Calculated properties

crystal & symmetry & case & method & remark & result \\
\hline
gas-phase ligand-exchange intermediate (reactants InCl$_3$ + BBr$_3$, products InBrCl$_2$ + BBr$_2$Cl) & - & singlet, with both the old and the new bonds & r2SCAN-D4//ωB97X-D3(BJ) & not checked against measurements & enthalpy minus the summed enthalpies of the isolated reactants, all at 298 K -34.0 kJ/mol \\
amorphous SiOCN (hydrogen content 11 at.%, cell composition Si$_{40}$O$_{40}$N$_{18}$C$_{10}$H$_{14}$) & - & reaction Si-O + HCl → Si-Cl + H-O of one molecule with one Si-O bond, at one 1.62 Å bond picked for a low transition state, with the attacked Si bonded to 3 O and 1 N, and the leaving O to 2 Si at an angle of 111° to the bond & r2SCAN+rVV10 & the glass is a bond-switching model & zero-point vibrational energy correction for the pre-reactive complex with respect to the separated molecule and glass 0.05 eV \\
bare (110)-oriented Mo & - & band of the symmetric C-H stretch of CH3 bonded to O (one mode per cell) at the reacting site before the step OMe* + H* → MeOH (earlier: MeOH dissociates at a bond to H), 1.1 nm² cell & r2SCAN+rVV10 & not checked against measurements & surface-normal component of the infrared intensity per cell 18 km/mol \\
subsurface phosphorus occupying an interstitial position in Al-terminated Al$_3$Ti(110) & - & 1.4 P atoms/nm², most stable site up to 2.15 Å deep & r2SCAN+rVV10 on rescaled rev-vdW-DF2 geometries & the same calculation in rev-vdW-DF2 missed its lab check on pure metals; a host atom moved far off its site; metastable, as a structure with a displaced host atom lies over 1 eV lower & formation energy of absorbed P from gas-phase PH$_3$ with 3/2 H$_2$(g) as by-product (negative means exothermic) 0.87 eV; relative energy vs. surface P 1.79 eV \\
hexagonal GaN & - & ($\mathrm{S_{N}}$ + $\mathrm{O_{N}}$) complex, net spin 1 μB at charge +1 and 0 μB at charge 0 & HSE06 + one-dimensional multiphonon theory & one charge is never the lowest (negative U); the pair isn't bound at some charges; one vibration describes it poorly; such values missed their lab check badly, and real capture can be far faster & σ$_p$(T = 300 K) for direct multiphonon capture of a hole at a defect of charge 0 3.9e-23 cm²; σ$_p$(T = 150 K) for direct multiphonon capture of a hole at a defect of charge 0 2.3e-24 cm²; σ$_p$(T = 450 K) for direct multiphonon capture of a hole at a defect of charge 0 5.6e-22 cm²; C$_p$ (300 K, direct multiphonon capture, defect charge q = 0 before capture) 3.9e-16 cm³/s; thermal activation energy of σ$_p$ near 300 K, hole capture by the defect in charge state 0 0.15 eV \\
In-Ga-Zn oxide (amorphous, 2:3:1 metal atomic ratio) & - & O atom (neighbours Ga at 1.96 Å (which has 4 O), Ga at 2.02 Å (5 O), In at 2.19 Å (6 O), In at 2.35 Å (6 O)), defect-free, quenched sample 3, 1 eV broadening, energy scale calibrated to ZnO's measured peak & r2SCAN with a full core hole & not checked against measurements; a learned potential made the glass & X-ray absorption cross-section σ at O K-edge peak 1 of 2 1.37 Mb; O K-edge XANES peak height (absolute cross section, 2nd of 2 peaks) 0.83 Mb \\
bare (0001)-oriented Ru & - & band of the Si-C stretch of CH3 bonded to Si (one mode per cell) at the reacting site after the step SiHMe3 → SiMe3* + H*, 1.0 nm² cell & DFT (PBEsol) & the product may have lower forms & mean internuclear distance r of the bonds taking part in the stretch 1.891 angstrom \\
gas-phase formation of WH$_4$Cl$_2$ and HCl from WH$_3$Cl$_3$ and H$_2$ by protonolysis & - & - & r2SCAN-D4//ωB97X-D3(BJ) & the same calculation in ωB97M-V missed its lab check on transition metals' reaction enthalpies & ΔH$_r$(T = 298 K) 107.0 kJ/mol \\
gas-phase dissociative ionization e⁻ + YCp2Br → YCp2⁺ + Br + 2 e⁻ & - & - & r2SCAN-D4//ωB97X-D3(BJ) & not checked against measurements & thermodynamic threshold energy at 0 K 9.70 eV \\
TiSi & Pnma & I migration by the interstitial mechanism, at rest I takes a site of Si and pushes that atom out, in the slowest direction, along [010] & PBEsol + harmonic transition-state theory on rescaled r2SCAN geometries and vibrations & not checked against measurements; the lowest interstitial has a host atom off its site, which may take a high barrier to reach; in the undisturbed crystal it would dissolve less, bind to vacancies much more strongly and perhaps move faster; the small cell strains the interstitial, raising its energy; the small cell strains the saddle, raising its energy; one saddle of the network is mostly a move of host atoms, with an assumed prefactor; most of the impurity would be trapped at vacancies, so a measured diffusivity would be lower & log₁₀ D (D in m²/s) at 100 °C -41.4; log₁₀ D (D in m²/s) at 400 °C -26.1; log₁₀ D (D in m²/s) at 800 °C -19.0; diffusion E$_a$ (local Arrhenius slope, 400 °C) 2.54 eV; log₁₀ of the diffusivity prefactor in m²/s at 400 °C -7.1 \\
tetragonal (P42/nmc) phase of Hf$_{0.5}$Zr$_{0.5}$O$_2$ doped with K on 6.25% of cation sites, with 4.69% of the O sites vacant for charge compensation & - & stress-free, one quasi-random Hf15Zr15K2O61 cell & r2SCAN+rVV10 & the tetragonal cell is distorted, and is tetragonal only on average & effective coordination number of oxygen 3.4; average bond length of O 2.143 angstrom \\
bare RuO$_2$(110) surface & - & etch step *Ru + *OH + HCl(g) → *Ru-Cl + H2O(g) (HCl turning OH into H2O; once the site has reacted with 1 HCl), 1.18 nm² cell & r2SCAN+rVV10 & r2SCAN+rVV10's magnetism here may be an artefact & r(Ru–Cl) for the newly formed bond, product 2.28 angstrom \\
stibnite Sb$_2$S$_3$ & - & $\mathrm{Cl_{S}}$, on the 4c site with 3 Sb neighbours at a mean 2.75 Å & r2SCAN+rVV10 with HSE06 band edges & this method missed its lab check & (+/−) transition level above the valence band 1.43 eV; (+/−) transition level below the conduction band 0.40 eV \\
α-quartz SiO$_2$ & P3$_2$21, #154 & ($\mathrm{Hf_{Si}}$ + $\mathrm{F_{O}}$) complex, net spin 1 μB at charge 0 and 0 μB at charge -1, in a metastable form at charge 0 & DD-r2SCAN & one charge is never the lowest (negative U); it has rearranged away from the named sites & (0/−) acceptor level above the valence band 6.19 eV; (0/−) acceptor level below the conduction band 4.39 eV \\
SiCl$_4$ adsorbed on Si-terminated TaSi$_2$(10$\bar{1}$2) precovered with 6.5 I per nm² & - & 1.53 nm² cell & rev-vdW-DF2 & the surface itself rearranges; an adsorbed state may be short-lived; the search may have missed a lower arrangement of the layer & r$_{max}$(Cl–Si), adsorbate-internal bonds 2.04 angstrom \\
first transition state in the aqueous cleavage of the Ga-O bond of Ga(OH)2(H2O)-OSn(OH)3 (a cluster model of an oxide of In, Ga, Zn or Sn, such as IGZO or ITO) by oxalic acid & - & 3 further explicit waters, etchant at 1 mol/L, a path on which the metal first binds the new group; at this point: Ga-O forms & ωB97M-V/SMD//B3LYP-D4 & - & Ga-O WBO (bond being formed) 0.15 \\
gaseous ZnCl2(AsH3) & - & name: (arsine)dichlorozinc & binary-encounter-Bethe (BEB) theory on G0W0 levels//ωB97X-D3(BJ) & not checked against measurements & ionization rate constant K$_{iz}$ for Maxwellian electrons at T$_e$ = 2 eV 3.4e-16 m³/s; ionization rate constant K$_{iz}$ for Maxwellian electrons at T$_e$ = 3 eV 3.1e-15 m³/s; ionization rate constant K$_{iz}$ for Maxwellian electrons at T$_e$ = 5 eV 2.1e-14 m³/s; ionization rate constant K$_{iz}$ for Maxwellian electrons at T$_e$ = 10 eV 1.1e-13 m³/s \\
gaseous SnF4(PH3) & - & name: tetrafluoro(phosphine)tin & G0W0@ωB97X-D3(BJ)//ωB97X-D3(BJ) & not checked against measurements & vertical ionization energy from occupied level 8 (counted from the HOMO, degenerate levels as one) 35.6 eV; vertical ionization energy from occupied level 9 (counted from the HOMO, degenerate levels as one) 36.2 eV \\
a-InZnO (In:Zn = 1:1) & - & O atom (of a hydroxyl; neighbours Zn at 2.05 Å (which has 5 O), Zn at 2.05 Å (4 O); H at 0.974 Å; 0.97 Å from the defect) at interstitial H (charge -1; as a hydroxyl; nearest metals Zn at 2.5 Å, Zn at 2.7 Å, In at 2.8 Å, In at 2.8 Å and In at 3.0 Å) & LAK ΔSCF on r2SCAN geometries & a learned potential made the glass; it may ionize in a larger cell; metals trap two of the electrons, and in HSE06 such forms are almost never as stable as charge +1; without the cell's charged background, about 0.2 eV higher per unit of positive charge & ΔE$_B$(O 1s) with respect to the pristine-film O average 0.28 eV \\
adsorbate-free W (110) facet & - & C atom (in C2H6N; bonded to 3 H and N; one of 2 alike) of reacted Ta(NMe2)5 (split into C8H24N4Ta (on W) and C2H6N (on W)), coverage 0.88 per nm² & r2SCAN ΔSCF on r2SCAN+rVV10 geometries & not checked against measurements; other products may be lower & C 1s XPS chemical shift vs. C bonded to 3 H and N in gas-phase Ta[N(CH3)2]5 (adsorbate-free surface work function added) -0.11 eV; initial-state part of the C 1s shift (relative to C bonded to 3 H and N in gaseous Ta(NMe2)5, after adding the adsorbate-free surface's work function) 2.34 eV \\
fluorinated β-Ga$_2$O$_3$(010) with 11.6 F/nm² & - & ligand transfer F* + Htfac → tfac* + HF (tfac = trifluoroacetylacetonate), which hands tfac to a top Ga atom (originally bonded to 3 F and 2 O), 1.37 nm² cell & HSE06-D3(BJ)//r2SCAN+rVV10 & not checked against measurements; the surface is metastable, as it has a lower form & pre-reaction adsorption energy, negative for a bound state -1.59 eV; ΔE (separated reactants → separated products) -0.69 eV; E$_{rxn}$ for the most stable form of the surface found, isolated reactants to isolated products -0.79 eV \\
bare TiN(100) surface & - & Br atom (in Br3Si; bonded to Si) of reacted SiBr4 (split into Br3Si (on Ti) and Br (on Ti)), coverage 0.86 per nm² & PBEsol ΔSCF on r2SCAN+rVV10 geometries & its lab check passed, but had no case like this; other products may be lower; a charge-transfer final state, so the main line may lie higher & Br 3d5/2 core-level binding energy (CLBE, Fermi-level reference, aligned to one measured peak) 69.71 eV \\
amorphous SiO2 with one OH group to six Si (modelled as Si36O75H6) & - & reaction Si-OH + CH3OH → Si-OCH3 + H2O of one molecule with one Si-OH bond, at one 1.61 Å bond picked as typical, with the attacked Si bonded to 4 O, and the leaving O to 1 H and 1 Si at an angle of 123° to the bond & r2SCAN+rVV10 & barely checked against measurements; the glass is a bond-switching model; other bonds change too; probably about 0.2 eV too low, to judge by coupled cluster on molecules; includes the molecule's move from another atom, where it may react more easily & activation energy relative to the molecule's lowest-energy state next to the bond 1.71 eV \\
gaseous ZrF2(OH) & - & name: difluoro(hydroxo)zirconium & G0W0@ωB97X-D3(BJ)//ωB97X-D3(BJ) & not checked against measurements & vertical ionization energy from occupied level 1 (counted from the HOMO, degenerate levels as one) 7.4 eV; vertical ionization energy from occupied level 2 (counted from the HOMO, degenerate levels as one) 12.7 eV; vertical ionization energy from occupied level 3 (counted from the HOMO, degenerate levels as one) 14.5 eV; vertical ionization energy from occupied level 4 (counted from the HOMO, degenerate levels as one) 14.8 eV; vertical ionization energy from occupied level 5 (counted from the HOMO, degenerate levels as one) 15.4 eV; vertical ionization energy from occupied level 6 (counted from the HOMO, degenerate levels as one) 17.5 eV \\
(0001) surface of β-Si$_3$N$_4$ bearing 6.0 NH$_2$ and 6.0 NH per square nanometer & - & loss peak (mostly the antisymmetric N-H stretch of weakly hydrogen-bonded NH2 bonded to Si) in the infrared difference spectrum (after less before, reacting groups only, field normal to the surface, 20 cm-1 line width) of the step N-H* + HfI4 → N-HfI3* + HI, 1.5 nm² cell & r2SCAN+rVV10 & such values missed their lab check in r2SCAN+rVV10; the product may have lower forms & ν̃_harm 3600 cm-1 \\
Ga3AlP4 & P-43m & Pb on Ga's site, an ordered alloy & r2SCAN with HSE06 band edges & this method missed its lab check on levels & E$_{ZPL}$ (hole capture, initial charge 0) 1.59 eV; relaxation energy for hole capture in charge state 0 0.19 eV; avg. phonon energy (h⁺ capture at q = 0) 38 meV; lower bound on the electron–phonon coupling strength (Huang–Rhys S) for hole capture at defect charge 0 4.9; classical barrier for nonradiative hole capture in charge state 0 2.66 eV; 300 K emission peak width (FWHM) for capture of a VBM hole by the 0 charge state 0.25 eV \\
a free-standing (100) film of 6 cation layers cut from cubic (Fm-3m) HfO2 & - & with 1 H2O taken up on each face per 25 Å² cell & r2SCAN+rVV10 & not checked against measurements; the film left that phase as it relaxed, and what it became depends on the search & distance between cation planes 1 and 2, counting inward from the surface (average of top and bottom faces) 2.598 angstrom; distance between cation planes 2 and 3, counting inward from the surface (average of top and bottom faces) 2.615 angstrom; distance between cation planes 3 and 4, counting inward from the surface (average of top and bottom faces) 2.611 angstrom \\
wurtzite-structure AlN containing 12.5 at.% strontium and 12.5 at.% silicon relative to total cations & - & stress-free, one quasi-random Al36Sr6Si6N48 cell, lowest unconstrained path found for polarization reversal in 48 formula units & DFT (r2SCAN) & not checked against measurements & polarization switching barrier 55.5 meV per formula unit \\
reaction Ni(dmap)2* → Ni(CH3N(CH3)CH2C(CH3)O)(dmap)* + H* on Ni/Si-terminated NiSi(111) precovered with 5.2 Cl per nm² & - & 1.54 nm² cell, dmap: 1-dimethylamino-2-propoxide & harmonic transition-state theory on rev-vdW-DF2 & this method missed its lab check on clean surfaces' barriers; the layer rearranges into a higher form than its reference, and a lower one may exist; the search may have missed a lower arrangement of the layer; may be too fast, as any rise to the separated fragments isn't counted & log10 k$_{fwd}$ (s⁻¹) at 200 °C -1.0; log10 k$_{fwd}$ (s⁻¹) at 300 °C 1.6; log10 k$_{fwd}$ (s⁻¹) at 400 °C 3.4; log10 γ (reaction probability per gas-phase collision with the surface, no blocking by the layer, 300 °C) 0.0 \\
defect complex of C_O and H near the interface of amorphous HfO$_2$ on amorphous In$_3$GaZn$_2$O$_8$ & - & 6.4 Å into the amorphous In3GaZn2O8 from interface 2 & DFT (r2SCAN) & one site in one model; includes a wider rearrangement of the stack; not checked against measurements & binding energy of H relative to a free H atom (positive if bound), charge state +4 before and after binding 0.88 eV \\
a-GaZnO (Ga:Zn = 1:5) & - & H atom (neighbours Zn at 1.72 Å (which has 2 O), Zn at 1.80 Å (3 O); nearest O at 2.75 and 2.79 Å) at an O vacancy holding one H (charge -1; as H on metal; the missing O was bonded to 4 Zn; nearest metals Zn at 1.6 Å, Zn at 1.8 Å, Zn at 1.8 Å, Zn at 2.5 Å and Zn at 3.4 Å) & DFT (r2SCAN) & such values missed their lab check, which had only other elements; a learned potential made the glass; metals trap two of the electrons, and in HSE06 such forms are almost never as stable as charge +1 & ²H quadrupolar coupling constant (C_Q) 0.062 MHz; electric field gradient asymmetry parameter 0.11 \\
bare NiAl(110) surface & - & ordered monolayer of the thiol C2H6S (R-SH → RS* + ½ H2, R = ethyl), 4.33 molecules per nm², 1 per cell & rev-vdW-DF2 & this kind of calculation missed its lab check; such changes were mostly too negative & WF shift vs. uncoated substrate -1.21 eV \\